Simulation summary

crystal  system  theory  mean length of the stretching bonds [Å]
hydroxylated monoclinic HfO2(001), with 7.6 bridging OH per nm²  band of the O-H stretch of OH bonded to two Hf (4 modes per cell), 1.1 nm² cell  PBEsol  0.971